## the reaction CH3OH* → CH2OH* + H* on Rh(211) precovered with 9.4 CO per nm², 1.07 nm² cell
rev-vdW-DF2 results
remark: this method missed its lab check on clean surfaces' barriers; the barrier may be far too high, as the path may not begin at the reactant's lowest pose
activation barrier from the adsorbed reactant: 0.95 eV
reverse activation barrier from the separately adsorbed products: 0.31 eV
energy of the transition state less that on the clean surface, both relative to the gas: 0.56 eV

## reaction AlH3(N(CH3)3)* → AlH2(N(CH3)3)* + H* on Ru(0001) precovered with 2.5 acac per nm², 1.59 nm² cell, acac: acetylacetonate
RPBE//rev-vdW-DF2 results
remark: the top lies below the separated reactants or products
activation barrier from the adsorbed reactant: -0.21 eV
energy of the transition state relative to the gas-phase reactant: -1.81 eV

## dissociation of adsorbed SiH₃Cl into adsorbed SiH₃ and adsorbed Cl on the Si-terminated (011) surface of IrSi (b < a < c setting) precovered with 7.6 Si per nm², in-plane cell area 1.57 nm²
rev-vdW-DF2 results
remark: this method missed its lab check on clean surfaces' barriers
activation barrier from the adsorbed reactant: 0.54 eV
energy of the transition state relative to the gas-phase reactant: 0.14 eV

## the reaction Al(N(CH3)2)3* → Al(N(CH3)2)2* + N(CH3)2* on Al-terminated RuAl(100) precovered with 1.9 dmbd per nm², 1.61 nm² cell, dmbd: 2,3-dimethylbutadiene
RPBE//rev-vdW-DF2 results
remark: the layer rearranges into a higher form than its reference, and a lower one may exist; the reactant is unbound in this method, so this means little
activation barrier from the adsorbed reactant: 3.22 eV

## SiBrCl* → SiCl* + Br* on the Si-terminated Mo₅Si₃(110) surface
rev-vdW-DF2 results
remark: this method missed its lab check
activation barrier from the adsorbed reactant: 0.57 eV

## the reaction SiHCl2* → SiCl2* + H* on Ni/Si-terminated NiSi(010) (axes b < a < c)
optB88-vdW//rev-vdW-DF2 results
remark: the same calculation in rev-vdW-DF2 missed its lab check
activation barrier from the adsorbed reactant: 0.48 eV

## the reaction MoHCp(CO)3* → MoH(cyclo[CCHCHCHCH])(CO)3* + H* on Mo(110) precovered with 11.4 O per nm², 1.75 nm² cell
optB88-vdW//rev-vdW-DF2 results
remark: the same calculation in rev-vdW-DF2 missed its lab check on clean surfaces' barriers; a bond is so stretched that an adsorbate may be little more than its pieces; it may split as it lands; the layer has a lower arrangement that the search missed; the barrier may be far too high, as the path may not begin at the reactant's lowest pose
activation barrier from the adsorbed reactant: 2.39 eV

## CH₃CCHCCH₃* → CH₃CCHCCH₂* + H* on the Al-terminated Ni₂Al₃(10-11) surface
RPBE//rev-vdW-DF2 results
activation barrier from the adsorbed reactant: 1.04 eV

## reaction HI* → H* + I* on Ir(111) precovered with 1.9 hfac per nm², 1.61 nm² cell, hfac: hexafluoroacetylacetonate
r²SCAN+rVV10//rev-vdW-DF2 results
remark: the same calculation in rev-vdW-DF2 missed its lab check on clean surfaces' barriers; the saddle is mainly another motion than the bond's breaking
activation barrier from the adsorbed reactant: 0.05 eV
reverse activation barrier from the separately adsorbed products: 1.86 eV

## reaction Ni(EtCp)2* → Ni(cyclo[C(CHCH3)CHCHCHCH])(EtCp)* + H* on Al/Ni-terminated NiAl(110) precovered with 2.4 (EtCp) per nm², in-plane cell area 1.64 nm²
optB88-vdW//rev-vdW-DF2 results
remark: the same calculation in rev-vdW-DF2 missed its lab check on clean surfaces' barriers; the barrier may be too high, as the path starts above the reactants' lowest state; the layer rearranges into a higher form than its reference, and a lower one may exist; the search may have missed a lower arrangement of the layer
activation barrier from the adsorbed reactant: 1.79 eV
energy of the transition state relative to the gas-phase reactant: 0.59 eV
energy of the transition state less that on the clean surface, both relative to the gas: 0.78 eV

## reaction AlH3(N(CH3)3)* → AlH3* + N(CH3)3* on Al-terminated θ-CuAl2(001) precovered with 3.3 (Cp) per nm², in-plane cell area 1.83 nm²
RPBE//rev-vdW-DF2 results
remark: the surface itself rearranges; an adsorbed state may be short-lived; the barrier may be far too high, as the path may not begin at the reactant's lowest pose; the saddle has no imaginary mode on a rigid slab; the layer rearranges into a higher form than its reference, and a lower one may exist; the search may have missed a lower arrangement of the layer; the reactant is unbound in this method, so this means little
activation barrier from the adsorbed reactant: 1.33 eV

## CH₃CCH₂(ads) → CH₃CCH(ads) + H(ads) on C54-TiSi₂(131) (Si/Ti termination, a < b < c)
optB88-vdW//rev-vdW-DF2 results
remark: the same calculation in rev-vdW-DF2 missed its lab check
activation barrier from the adsorbed reactant: 0.42 eV